Simulation summary

- polar orthorhombic HfO2 [Pca21, orthorhombic], Sc–F defect pair (Sc_Hf–F_O), charge -1, spin 1/2, on the O site with 3 Hf at a mean 2.10 Å, about C1 symmetry, nucleus: Hf with 7 O at 2.04 to 2.26 Å, 5.93 Å from the atom with the most spin: DD-PBE0 on HSE06 geometries (remark: hardly checked against measurements for such a metal; this charge is never the stable one; the electron may be partly the host's own; the orbital term is left out, and may be large; the isotropic part lacks core polarization) ¹⁷⁷Hf Fermi contact hyperfine interaction 15.3 MHz, ¹⁷⁷Hf anisotropic hyperfine parameter b (A∥ = a + 2b) 0.41 MHz